Computed values

Formula	Symmetry	Case	Functional	Remark	Result
bare hexagonal La2O3(0001)	-	surface O atom (bonded to 4 La; 1.0 Å below the adsorbate-free surface's top heavy atom) beside reacted Si2H6 (split into SiH3 (on O) and SiH3 (on La)), coverage 0.83 per nm²	r2SCAN on r2SCAN+rVV10 geometries	other products may be lower	ground-state Bader charge of O -1.35 e
zircon (O₄SiZr)	-	pair made of an interstitial hydrogen atom and a silicon vacancy, charge state -3	r2SCAN meta-GGA	-	QTAIM charge of a single O atom 1.3 Å away from the defect centre -1.33 e; QTAIM charge of a single O atom 1.8 Å away from the defect centre -1.20 e; QTAIM charge of a single O atom 1.9 Å away from the defect centre -1.19 e; QTAIM charge of a single O atom 2.0 Å away from the defect centre -1.17 e; QTAIM charge of a single Zr atom 2.7 Å away from the defect centre 2.73 e; QTAIM charge of a single Zr atom 2.9 Å away from the defect centre 2.72 e
hydroxylated wurtzite ZnO(0001) (5.6 bridging OH/nm²)	-	surface O atom (bonded to H and Zn, and to Cl of the adsorbate; donating an H bond to O; 0.5 Å above the adsorbate-free surface's top heavy atom) beside intact adsorbed ClF3, coverage = 0.92/nm2	r2SCAN on r2SCAN+rVV10 geometries	the slab has an unscreened polarization field; partly dissociated, with a bond stretched by over 18%; at best metastable, as a reacted form is lower; a bond of the surface opens	ground-state Bader charge of O -1.00 e; final-state partial charge on O from Bader analysis, including the charge of the core hole -0.68 e
baddeleyite (O₂Zr)	-	pair made of an oxygen vacancy and yttrium on the zirconium site, charge +1, on the O site with 3 Zr at 2.05 to 2.16 Å, atom: O with 2 Zr at 2.00 to 2.11 Å and 1 Y at 2.24 Å, 2.2 Å from the defect	r2SCAN meta-GGA	-	ground-state Bader charge of O -1.32 e; change in O Bader charge relative to the perfect crystal -0.02 e
hydroxyl-terminated monoclinic HfO₂ (1̄11) (terminal OH: 2.3 nm⁻², bridging OH: 2.3 nm⁻², H₂O: 2.3 nm⁻²)	-	O atom (bonded to Mo, and to Hf of the surface) of intact adsorbed MoO2Cl2, coverage = 0.76/nm2	r2SCAN on r2SCAN+rVV10 geometries	a bond of the surface opens	ground-state Bader charge of O -0.99 e; final-state partial charge on O from Bader analysis, including the charge of the core hole -0.67 e; Bader electron gain ΔN of the adsorbate in response to core ionization (overestimates the transferred charge) 0.32
α-cristobalite SiO₂(101) surface with 4.9 Cl atoms per nm²	-	O atom (in O3; bonded to 2 O) of reacted O3 (turned into ClO3 (with Cl from the slab, on Si)), coverage = 0.61/nm2	r2SCAN on r2SCAN+rVV10 geometries	other products may be lower	ground-state Bader charge of O 0.04 e
β-N₄Si₃	P6₃/m, No. 176	pair made of oxygen on the nitrogen site and hafnium on the silicon site, charge -3, on the N site with 3 Si at 1.73 to 1.74 Å, atom: O with 1 Si at 1.65 Å and 1 Hf at 1.99 Å, part of the defect	r2SCAN meta-GGA	-	ground-state Bader charge of O -1.47 e
rocksalt MgO	-	pair made of sodium on the magnesium site and fluorine on the oxygen site, charge 0, atom: O with 5 Mg at 2.00 to 2.09 Å and 1 Na at 2.19 Å, 2.2 Å from the defect	r2SCAN meta-GGA	-	ground-state Bader charge of O -1.65 e; change in O Bader charge relative to the perfect crystal 0.02 e